DFT results

Compound	Space group	System	Functional	Result
SrCaSi	No. 62	+2% equibiaxial strain in (001)	HSE06@PBE	calculated bandgap energy 0.91 eV
Pb5S4Se	Immm	-	GGA-PBE	average volume per atom 27.7 Å^3/atom
InTaCl8	No. 3	-	PET-OMat-S+D3(BJ) (machine-learned potential)	bulk modulus B 9 GPa
Al3AsP2	No. 156	-	r²SCAN	average volume per atom 21.2 Å^3/atom